Simulation summary

compound, system, method, remark, result
single Ir adatom at a type-A step edge (square microfacet) of Hf(0001), -, transition-state theory on RPBE with PBEsol's prefactor, the same calculation in r2SCAN+rVV10 missed its lab check on barriers; the slab's magnetism may be an artefact, rate per path of hopping on the terrace (25 °C) 170000 s⁻¹; rate per path of hopping on the terrace (100 °C) 4.8e+06 s⁻¹; rate per path of hopping on the terrace (250 °C) 2.2e+08 s⁻¹; rate per path of hopping on the terrace (400 °C) 1.8e+09 s⁻¹
OH-terminated m-ZrO2(-111) (4.5 bridging OH nm⁻²), "O atom (in C4H13HfN2O; bonded to H and Hf, and to Zr of the surface) of the adsorbed product of the step O-Hf(NMe2)3* + H2O → O-Hf(NMe2)2(OH)* + HNMe2 (earlier: Hf(NMe2)4 binds at O-H and loses NMe2 as HNMe2), coverage 0.75 per nm²", r2SCAN ΔSCF on r2SCAN+rVV10 geometries, not checked against measurements; the product may have lower forms, core-level O 1s binding-energy shift (relative to O bonded to 2 H in gaseous H2O) -3.05 eV; initial-state part of the O 1s shift (relative to O bonded to 2 H in gaseous H2O) 0.22 eV; final-state (screening) part of the O 1s shift (relative to O bonded to 2 H in gaseous H2O) -3.27 eV
HI* dissociation into H* and I* on CH2CHCH2-covered Mo(110) (CH2CHCH2 coverage 2.7 nm⁻²), 1.12 nm² cell, optB88-vdW//rev-vdW-DF2, the same calculation in rev-vdW-DF2 missed its lab check on clean surfaces' barriers; the clean surface was searched harder than the layer; the clean surface's value is doubtful, "energy of the transition state less that on the clean surface, both relative to the gas 0.36 eV"
"hydroxylated wurtzite ZnO(10-10), with 3.0 terminal OH, 3.0 bridging OH and 3.0 H2O per nm² of surface", "surface O atom (bonded to H and Zn, and to Sn of the adsorbate; donating an H bond to O; 0.1 Å below the adsorbate-free surface's top heavy atom; one of 2 alike) beside the adsorbed product of the step O-H* + Sn(NMe2)4 → O-Sn(NMe2)3* + HNMe2, coverage 0.75 per nm²", HSE06 ΔSCF on r2SCAN+rVV10 geometries, "its lab check passed, but had no case like this; the product may have lower forms", "core-level O 1s binding energy (from the vacuum level of the adsorbate-free surface, calibrated to one measured line) 535.95 eV; core-level O 1s binding-energy shift (relative to the substrate's own line) 1.00 eV"
"thermal ALD of TiSi2 on Si/Ti-terminated C54-TiSi2(131) (axes a < b < c) from TiI4, then Si2H6", "doses: 10 Pa for 2 s then 100 Pa for 10 s, with 5 s purges", a mean-field microkinetic model on RPBE//rev-vdW-DF2 (worse than guessing on published processes), "this model missed its lab check; some by-products' volatility is assumed; saturation is unsure, as dense layers rebuild the surface; self-limited growth", net Si growth per cycle (300 °C) 2.5 atoms/nm²; net Ti growth per cycle (300 °C) 1.2 atoms/nm²
"gallium zinc oxide (amorphous, 1 Ga per 1 Zn)", "O atom (bonded to 2 Ga and 2 Zn; 3.96 Å from the defect) at interstitial H (charge -1; as a hydroxyl; nearest metals Zn at 2.2 Å, Zn at 2.3 Å, Zn at 2.4 Å, Zn at 2.5 Å and Zn at 2.8 Å)", r2SCAN meta-GGA, such values missed their lab check; a learned potential made the glass; metals trap two of the electrons; includes a lasting rearrangement of the glass, quadrupole coupling C_Q of ¹⁷O -1.80 MHz; field-gradient asymmetry η 0.68
Si_Mo in free-standing monolayer MoSi2N4, -, rev-vdW-DF2, such values missed their lab check, transition level above valence band (+1/0) -0.25 eV; transition level above valence band (0/-1) 0.70 eV; transition level below conduction band (0/-1) 1.07 eV
first intermediate in the aqueous cleavage of the Si-Si bond of SiF3-SiH2OH (a cluster model of silicon) by water, "3 further explicit waters, in pure water, associative path; at this point: adduct", ωB97M-V/SMD//B3LYP-D4, -, Si-Si Wiberg bond order (bond to the leaving group) 0.86; intrinsic atomic orbital charge on the central Si 1.62 e; intrinsic atomic orbital charge on the leaving Si 0.73 e; Si-O Wiberg bond order (new bond) 0.66
SiO2 on Si(110), "Si atom (bonded to 1 H at 1.51 Å, 1 O at 1.68 Å and 2 Si at 2.32 to 2.35 Å; bonded to the added H; 0.3 Å into the Si from the interface) at interstitial H (charge -1; 1.1 Å into the amorphous SiO2 from the interface) in a stack", HSE06 ΔSCF, atoms' shifts narrowly missed their lab check; one small model of the interface; the frozen core made Si's shifts 12% too large in test molecules, core-level Si 2p binding-energy shift (relative to the same atom without the defect) -0.69 eV
amorphous phase of GeSe, "reaction Ge-Se + NH3 → Ge-NH2 + H-Se of one molecule with one Ge-Se bond, lowest found in a search over such bonds", rev-vdW-DF2 on r2SCAN+rVV10 geometries, "barely checked against measurements; a learned potential made the glass; probably about 0.2 eV too low, to judge by coupled cluster on molecules", transition-state energy (relative to the free gas and the empty glass) 0.95 eV
zircon-type HfSiO4, "N_O center, in the growth that favours it most, with chemical potentials relative to the elements of -1.03 eV for N and -3.85 eV for O", r2SCAN with HSE06 band edges, an unsure finite-size correction; not checked against measurements, formation energy with Fermi level at valence band top (charge +5) -3.29 eV; formation energy with Fermi level at valence band top (charge +4) -2.96 eV
amorphous 1:1:2 indium-gallium-zinc oxide, "Zn atom (with a share of the trapped electrons; neighbours O at 1.98, 2.00 and 2.22 Å; nearest metal In at 2.67 Å; 1.42 Å from the defect) at an O vacancy with one H 3.7 Å away (charge -1; as H on metal; the missing O was bonded to 2 Ga and 1 Zn; the metals nearest to the vacant site are Zn at 1.4 Å, In at 1.9 Å, Zn at 2.3 Å, Ga at 3.0 Å and Zn at 3.3 Å)", r2SCAN ΔSCF, "not checked against measurements; a learned potential made the glass; metals trap two of the electrons, and in HSE06 such forms are almost never as stable as charge +1; without the cell's charged background, about 0.2 eV higher per unit of positive charge", core-level Zn 2p binding-energy shift (relative to its element's mean in the defect-free film) 0.18 eV
V_N–H complex near the Si3N4/polar Al0.25Ga0.75N interface, "1.4 Å into the Al0.25Ga0.75N from interface 1, the metal face, (0001), of Al0.25Ga0.75N against Si3N4", HSE06 hybrid DFT, one site in one model, "net spin moment (charge state -1) 1 μB; length of the H atom's shortest bond, to Ga (charge state -1) 1.642 Å; intrinsic atomic orbital (IAO) charge of the H atom (charge state -1) -0.14 e; largest Hirshfeld spin of one atom, on Ga (charge state -1) 0.21 μB"
P42/nmc tetragonal HfO2 containing 6.25% yttrium and 3.12% tungsten on the metal sites, "stress-free, one quasi-random Hf29Y2WO64 cell", HSE06 on r2SCAN+rVV10 geometries, not checked against measurements, highest filled level relative to the polar Pca21 phase's (aligned at the anions) -0.13 eV; lowest empty level relative to the polar Pca21 phase's (aligned at the anions) 0.30 eV
"gallium zinc oxide (amorphous, 1 Ga per 5 Zn)", "O atom (bonded to 1 Ga and 2 Zn; 3.84 Å from the defect) at an O vacancy holding two H (charge +2; as one H on metal and a hydroxyl; the missing O was bonded to 2 Ga and 1 Zn; nearest metals Ga at 1.7 Å, Zn at 2.0 Å, Ga at 2.9 Å, Zn at 3.0 Å and Ga at 3.3 Å)", HSE06 on r2SCAN geometries, such values missed their lab check; a learned potential made the glass, quadrupole coupling C_Q of ¹⁷O 5.06 MHz
formation of RuH(CH2CHCH2)2(NH2) from Ru(CH2CHCH2)2 and NH3 by gas-phase oxidative addition, -, ωB97X-D3(BJ), -, Hirshfeld charge on the Ru in the product 0.43 e